{"compound": "P2O5-SiO2 glass with an atomic ratio Si:P of 8:1 (model composition Si32P4O74)", "system": "reaction P=O + NH3 → P(NH2)-OH of one molecule with one P=O bond, at one 1.45 Å bond picked for a low transition state and for a low product, with the attacked P bonded to 4 O, and the double bond's O to 1 P, before the molecule comes", "method": "r2SCAN+rVV10", "remark": "the glass is a bond-switching model", "Bader effective charge of the P being attacked [e]": 3.76, "partial charge on the double bond's oxygen from Bader analysis [e]": -1.44}
{"compound": "BPSG with an atomic ratio B:P:Si = 3:2:14 (modeled as Si28B6P4O75)", "system": "reaction P-O + H2 → P-H + H-O of one molecule with one P-O bond, in the product state for a representative 1.56 Å P–O bond, attacked P coordinated by 4 O, leaving O by 1 P and 1 Si at 143° to the bond", "method": "r2SCAN+rVV10", "remark": "the glass is a bond-switching model", "Bader effective charge of the P being attacked [e]": 3.50, "leaving O Bader charge [e]": -1.51, "partial charge (Bader) on the attacking H of the molecule [e]": -0.49, "QTAIM charge of the transferred H atom [e]": 0.68}